First-principles data

an O vacancy holding one H in amorphous In-Ga-Mg oxide (In:Ga:Mg = 1:1:1), charge 0, with H bonded to In at 1.92 Å, In at 2.05 Å, and 2.53 Å from the nearest O by r2SCAN (remark: a learned potential made the glass) => H Bader charge -0.46 e